| compound | symmetry | case | theory | remark | result |
|---|---|---|---|---|---|
| tetragonal YPd$_2$Si$_2$ | I4/mmm, tetragonal | - | r2SCAN + spin-orbit coupling + Boltzmann transport | the same calculation in r2SCAN missed its lab check | electron mean free path λ along a at 295 K, from the ρλ product and the phonon-limited resistivity 7.10 nm; electron mean free path in the c direction at 295 K, as the ρλ product over the electron-phonon resistivity 8.71 nm; a-axis electron mean free path at 295 K (current-weighted average) 8.18 nm; λ$_e$ along c (current-weighted, T = 295 K) 9.40 nm |
| isolated system of one neutral magnesium atom and one neutral lead atom | - | state: lowest found, energy reference: free atoms | scalar-relativistic ωB97M-V | not checked against measurements | two-body interaction energy at 0.25 Å separation 9308.3 eV; two-body interaction energy at 0.3 Å separation 5987.9 eV; two-body interaction energy at 0.35 Å separation 4047.6 eV; two-body interaction energy at 0.4 Å separation 2836.1 eV; two-body interaction energy at 0.45 Å separation 2031.5 eV; two-body interaction energy at 0.5 Å separation 1480.2 eV |
| cubic Mo | Im$\bar{3}$m, cubic | Mo-site Si at the energy barrier top for 1/2[1$\bar{1}$1] shear on (110) | PBEsol on r2SCAN geometries | not checked against measurements | ΔE$_{seg}$ (site adjacent to the fault plane, nearest position, negative = segregation favored) -0.597 eV |
| 4H-SiC | P63mc | As on Si's site next to a vacancy of C, 4H polytype, charge +2, spin 1/2, on the hexagonal site of C and the hexagonal site of Si, about C3v symmetry, nucleus: Si with 4 C at 1.88 to 1.91 Å, 6.16 Å from the atom with the most spin, mean of 3 alike | PBEsol on HSE06 geometries | - | site spin magnetisation (Voronoi-cell integration) 0.008 electrons |